First-principles data

transition-state theory on optB88-vdW//r²SCAN+rVV10 run on W(110) (clean surface), reaction [C4H9S]* + ZrCp(NMe2)3 → NMe2* + [C4H9S]Zr(C5H5)(NMe2)2 (ZrCp(NMe2)3 = (cyclopentadienyl)tris(dimethylamido)zirconium) at a full inhibitor layer of butanethiol (bound by BuSH → C4H9S* + ½ H2; 6.1 per nm²), 1.48 nm² cell, gas at 10 Pa (remark: not checked against measurements; an inhibitor lifts off the surface, over an unknown barrier; from a constrained structure, not a true saddle; with estimated vibrations) finished: log10 k_fwd (k_fwd in s⁻¹, adsorbed reactant) at 250 °C = -73.8
transition-state theory on optB88-vdW//r²SCAN+rVV10 run on methylated amorphous SiO₂ with 2.8 Si-CH₃/nm² and 1.4 OH/nm² (model of SiOCH), reaction Ru(tmm)(CO)3 → Ru(tmm)(CO)2* + CO (Ru(tmm)(CO)3 = tricarbonyl(trimethylenemethane)ruthenium) at a full inhibitor layer of 1,3-diisopropylimidazol-2-ylidene (bound by IiPr + H* → C9H17N2*; 0.7 per nm²), 1.45 nm² cell, gas at 10 Pa (remark: not checked against measurements; from a constrained structure, not a true saddle; one patch of a glass that a learned potential made; the slab may have a lower form; with estimated vibrations) finished: log10 k_fwd (k_fwd in s⁻¹, adsorbed reactant) at 250 °C = -11.4
transition-state theory on optB88-vdW//r²SCAN+rVV10 run on Cu(111) (clean surface), reaction Ru(EtCp)2 → Ru(EtCp)* + EtCp* (Ru(EtCp)2 = bis(ethylcyclopentadienyl)ruthenium) at a full inhibitor layer of 1,2,4-triazole (bound by triazole → C2H2N3* + ½ H2; 5.4 per nm²), 1.48 nm² cell, gas at 10 Pa (remark: not checked against measurements; a lower path may exist; from a constrained structure, not a true saddle; the inhibitors move aside, over an unknown barrier; with estimated vibrations) finished: log10 k_fwd (k_fwd in s⁻¹, adsorbed reactant) at 250 °C = -42.3
transition-state theory on optB88-vdW//r²SCAN+rVV10 run on TiN(111), with a full layer of O in the places of the next N, and H on one O in three, reaction Ru(acac)2(CO)2 → Ru(acac)2(CO)* + CO (Ru(acac)2(CO)2 = bis(acetylacetonato)dicarbonylruthenium), 1.62 nm² cell, gas at 10 Pa (remark: r2SCAN+rVV10 missed its lab check on sticking probabilities; the saddle may be that of another motion; with estimated vibrations) finished: log10 k_fwd (k_fwd in s⁻¹, adsorbed reactant) at 250 °C = -6.7
transition-state theory on ωB97M-V//r²SCAN+rVV10 run on aminated (001) facet of monoclinic HfO₂ with bridge sites occupied by NH₂ at 3.8 groups/nm² and OH at 3.8 groups/nm², reaction N-H* + Ru(EtCp)2 → N-Ru(EtCp)* + EtCpH (Ru(EtCp)2 = bis(ethylcyclopentadienyl)ruthenium), 1.06 nm² cell, gas at 10 Pa (remark: r2SCAN+rVV10 missed its lab check on sticking probabilities; crowded by its periodic images; the slab has a lower form; with estimated vibrations) finished: log10 k_fwd (k_fwd in s⁻¹, adsorbed reactant) at 250 °C = -12.8
transition-state theory on rev-vdW-DF2//r²SCAN+rVV10 run on Ru(0001) (clean surface), reaction [C4H7O2]* + Ru(tmm)(CO)3 → [C4H7O2]Ru(tmm)(CO)2* + CO (Ru(tmm)(CO)3 = tricarbonyl(trimethylenemethane)ruthenium) at a full inhibitor layer of butanoic acid (bound by nPrCOOH → C4H7O2* + ½ H2; 6.3 per nm²), less one molecule per cell,, 1.57 nm² cell, gas at 10 Pa (remark: not checked against measurements; from a constrained structure, not a true saddle; with estimated vibrations) finished: log10 k_fwd (k_fwd in s⁻¹, adsorbed reactant) at 250 °C = -38.9